First-principles data

With r2SCAN, we obtain for Ba8Pd5Rh (I-4, no. 82) a minimum Ba–Rh interatomic distance of 3.07 angstrom and a minimum Ba–Pd interatomic distance of 3.15 angstrom.

With r2SCAN, we obtain for Au8CaCu4 (I4/mmm, no. 139) a minimum Cu–Au interatomic distance of 2.64 angstrom and a minimum Ca–Au interatomic distance of 3.05 angstrom.

With r2SCAN, we obtain for Cu2LaO2PrS2 (P4mm, no. 99) a minimum La–O interatomic distance of 2.35 angstrom, a minimum Pr–O interatomic distance of 2.35 angstrom and a minimum Cu–S interatomic distance of 2.40 angstrom.

Calculations on Ac2NSeBr (C2/m) with r2SCAN+rVV10 yield a minimum Ac–N interatomic distance of 2.46 angstrom, a minimum Ac–Se interatomic distance of 3.09 angstrom and a minimum Ac–Br interatomic distance of 3.23 angstrom.

With r2SCAN, we obtain for Au3Ga2Y2 (C2/m, no. 12) a minimum Au–Ga interatomic distance of 2.64 angstrom and a minimum Y–Ga interatomic distance of 2.97 angstrom.

With r2SCAN, we obtain for BS4ScSr (P2_1/m, no. 11) a minimum B–S interatomic distance of 1.92 angstrom, a minimum Sc–S interatomic distance of 2.54 angstrom and a minimum Sr–S interatomic distance of 2.91 angstrom.

Calculations on chromium(III) fluoride (CrF3) (C2/m, no. 12) with r2SCAN+U+rVV10 yield a minimum Cr–F interatomic distance of 1.92 angstrom.

Calculations on La3NiPd2 (P2_1/m, no. 11) with r2SCAN yield a minimum Ni–Pd interatomic distance of 2.91 angstrom, a Pd–Pd nearest-neighbor distance of 2.96 angstrom, a minimum La–Ni interatomic distance of 3.01 angstrom and a minimum La–Pd interatomic distance of 3.05 angstrom.

Calculations on CSSc4 (C2/m, no. 12) with r2SCAN yield a minimum Sc–C interatomic distance of 2.28 angstrom and a minimum Sc–S interatomic distance of 2.51 angstrom.

With r2SCAN, we obtain for Li2NiSi3 (P6_3/mmc, no. 194) a minimum Ni–Si interatomic distance of 2.36 angstrom and a minimum Li–Si interatomic distance of 2.72 angstrom.

With r2SCAN, we obtain for Ag2H6Rb2Sr (R-3m, no. 166) a minimum Ag–H interatomic distance of 1.78 angstrom, a minimum Sr–H interatomic distance of 2.43 angstrom and a minimum Rb–H interatomic distance of 3.05 angstrom.

Calculations on C3MoTi2W (Cm, no. 8) with r2SCAN yield a minimum W–C interatomic distance of 2.09 angstrom, a minimum Mo–C interatomic distance of 2.10 angstrom and a minimum Ti–C interatomic distance of 2.10 angstrom.